compound & space group & system & theory & remark & formation energy [eV per atom] \\
\hline
Ir₃Te₂ & R32 & - & mBEEF & - & 0.13 \\
Zn₅PbS₅Se & P3m1 & - & GGA-PBEsol & - & -0.67 \\
Co3Ru3Al5Ge & Cmm2 & - & MACE-MPA-0 (machine-learned potential) & - & -0.57 \\
Al₂Ti₆Ni₃Ir & P3m1 & - & AM05 & doubtful: it includes the strain energy of another functional's geometry & -0.36 \\
Ag₂F₃ & R3̄c & relaxed from R3̄ & PET-MAD-S 1.6 (machine-learned potential) & - & -1.24 \\
Al₂Ga₃In₂N₇ & R3m & - & GGA-PBEsol & - & -0.61 \\
SnInSc & Cmcm & - & r²SCAN & - & -0.49 \\
HfTiZr4Si4 & P4/m & - & HSE06 & - & -0.94 \\
V₄HfCN₄ & R3m & - & GGA-PBEsol & - & -1.18 \\
AgMg₂Br₅ & Cmcm & - & HSE06 & - & -1.31 \\
OsCaSrH₆ & F4̄3m & - & SCAN & - & -0.70 \\
Ti₂W₃Ta₃ & Immm & - & HSE06 & - & -0.03 \\
Sn₇S₆Se & R3̄ & - & r²SCAN & - & -0.40 \\
CsH₃Cu₂S₂O₁₀ & C2/m & - & PBEsol+D3(BJ) & doubtful: it includes the strain energy of another functional's geometry & -1.27 \\
Hf₂NbTaSe₆Te₂ & P3m1 & - & r2SCAN+rVV10 & - & -1.10 \\
Nb₆Al₂MgC₃ & Cc & - & PET-MAD-S 1.6 (machine-learned potential) & - & -0.52 \\
Ti2NiAl2 & R3m & - & SevenNet-0 (machine-learned potential) & - & -0.28 \\
VMo₃Se₈ & P6̄m2 & - & rMS-RPBEl & doubtful: it includes the strain energy of another functional's geometry & -0.60 \\
Ag₅Cr & Cmmm & - & GGA-PBEsol & - & 0.20 \\
HfZn₂SiO₆ & R3 & - & SevenNet-0 (machine-learned potential) & - & -2.36 \\
GaIn₅P₃Sb₃ & P3m1 & - & r²SCAN & - & -0.26 \\
Mn₂Ag₂ZnO₆ & R3̄ & - & GGA-PBEsol & - & -1.20 \\
ordered Zr₀.₇₅Ti₀.₂₅Bi & P3m1 & - & SevenNet-l3i5 (machine-learned potential) & - & -0.26 \\
Co₇Hf & P6̄m2 & - & r²SCAN & - & 0.06 \\
HfLu₂MgO₆ & R3 & - & SevenNet-l3i5 (machine-learned potential) & - & -3.42 \\
GaIr₂B₂ & I4/mmm & - & OFR2 & - & -0.31 \\
AgAu₂Ni₃Sb₂ & Amm2 & - & PET-OMat-S (machine-learned potential) & - & 0.09 \\
ReMo₂S₃Se₃ & Cm & - & HSE06+D3(BJ) & doubtful: it includes the strain energy of another functional's geometry & -0.68 \\
Co₇K₄O₁₆ & P2₁ & - & HSE06 & doubtful: the cell isn't fully relaxed & -1.04 \\
PdSrO₃ & P6₃/mmc & - & GGA-PBEsol & - & -1.48 \\
GaFeMn₆N₂ & Fm3̄m & - & MACE-MPA-0 (machine-learned potential) & - & -0.25 \\
Ni₅FeCr₆ & Immm & - & PET-OMat-S (machine-learned potential) & - & 0.25 \\